DFT results

With PBE, we obtain for W6CoIr (Pm-3, #200) an E_form of 0.07 eV per atom. With LDA, we obtain for Co3Ni2Si10 (C2/m) an E_form of -0.59 eV per atom. Calculations on Lu3InAl4O12 (R3, #146) with SevenNet-l3i5 (machine-learned potential) yield an E_form of -3.05 eV per atom. With revPBE+D3(BJ), we obtain for a sheet of MgSn2O3 (Cmc21) (1 layer) (remark: doubtful: it includes the strain energy of another functional's geometry) an E_form of -1.52 eV per atom. With r2SCAN+rVV10, we obtain for YRe2SiC (Cmcm) (remark: doubtful: it includes the strain energy of another functional's geometry) an E_form of -0.56 eV per atom. With LDA, we obtain for Ta5NbN6 (P-62m, #189) (remark: doubtful: it includes the strain energy of another functional's geometry) an E_form of -1.80 eV per atom. Calculations on L12 Ag3Au with PBEsol yield an E_form of -0.04 eV per atom. With vdW-DF-C09, we obtain for RuCuAl4 (I422, #97) (remark: doubtful: it includes the strain energy of another functional's geometry) an E_form of -0.27 eV per atom. Calculations on ordered GaP0.4As0.6 (Imm2, #44) with LDA (remark: doubtful: it includes the strain energy of another functional's geometry) yield an E_form of -0.36 eV per atom. Calculations on anhydrite (calcium sulphate) with r2SCAN yield an E_form of -2.40 eV per atom. Experiment gives it a formation enthalpy of -1434.1 kJ/mol, or -2.4773 eV/atom (insoluble form, 298 K). With r2SCAN+D3(BJ), we obtain for lithium vanadium oxyfluoride (C2/m, #12) an E_form of -2.71 eV per atom. Calculations on HfNiAl (P-62m, #189) with PBE (remark: doubtful: it includes the strain energy of another functional's geometry) yield an E_form of -0.64 eV per atom. Calculations on SC16 gallium(III) arsenide with PBEsol (remark: doubtful: it includes the strain energy of another functional's geometry) yield an E_form of -0.19 eV per atom. As measured, GaAs (F-43m) has a formation enthalpy of -71 kJ/mol (298 K). Calculations on ordered Ba0.5Sr0.5TiO3 (R3m, #160) with PBE yield an E_form of -3.12 eV per atom. Calculations on Ta5As4 (I4/m, #87) with PET-OMAD-S (machine-learned potential) yield an E_form of -0.56 eV per atom. With PET-OMat-S+D3(BJ) (machine-learned potential), we obtain for BiSbSTe2 (R3m, #160) an E_form of -0.27 eV per atom. Calculations on a sheet of Ge2RhVTe6 with PBE yield an E_form of -0.18 eV per atom. Calculations on In4Al4P4SbAs3 (R3m) with PET-MAD-S 1.6 (machine-learned potential) yield an E_form of -0.46 eV per atom. With PBE, we obtain for CsGaS2-mC16 (C2/c, #15) an E_form of -1.08 eV per atom. Calculations on Ba6SiGeO10 (I-42m) with PBE (remark: doubtful: it includes the strain energy of another functional's geometry) yield an E_form of -2.66 eV per atom. With revPBE, we obtain for FeCoPtPdNi8 (Pm, #6) (remark: doubtful: it includes the strain energy of another functional's geometry) an E_form of -0.03 eV per atom. With SevenNet-0 (machine-learned potential), we obtain for HfTa3Nb2N6 (Cm) an E_form of -1.17 eV per atom. With PBE+D3(BJ), we obtain for ordered Ga0.5Al0.5N (Pmn21, #31) (remark: doubtful: it includes the strain energy of another functional's geometry) an E_form of -1.06 eV per atom. Calculations on a two-dimensional (2D) nanosheet of TiSnSe4 (P21/m, #11) (thickness 1 layer) with PBE+D3(BJ) yield an E_form of -0.60 eV per atom.